| formula | symmetry | system | method | remark | result |
|---|---|---|---|---|---|
| neutral Se atom interacting with a neutral Tl atom in vacuum | - | lowest-energy state found, with respect to the isolated atoms | scalar-relativistic LDA | not checked against measurements; lacks spin-orbit coupling, which matters here | pair interaction energy at an interatomic distance of 1.8 Å 2.801 eV; pair interaction energy at an interatomic distance of 2 Å -1.498 eV; pair interaction energy at an interatomic distance of 2.2 Å -3.119 eV |
| the gas-phase ion-pair formation e⁻ + Si(OH)(OtBu) → Si(OH)⁺ + OtBu⁻ + e⁻ | - | - | CCSD(T)//ωB97X-D3(BJ) | not checked against measurements | thermochemical threshold at 0 K 9.67 eV |
| Ca and Ti co-doped wurtzite AlN (8.33% and 8.33% of cation sites, respectively) | - | (0001) film, +1% epitaxial strain, one Al40Ca4Ti4N48 SQS supercell | r2SCAN meta-GGA | not checked against measurements | static dielectric constant perpendicular to c at fixed strain 9.22; static dielectric constant along c at fixed strain 11.62 |
| F4 Ir1 | Fdd2, #43 | - | optB88-vdW//rev-vdW-DF2 | not checked against measurements; open d shells are described poorly without a U | enthalpy of formation at 298 K from solid Ir and F2 gas at 1 bar (harmonic approximation) -1.503 eV/atom |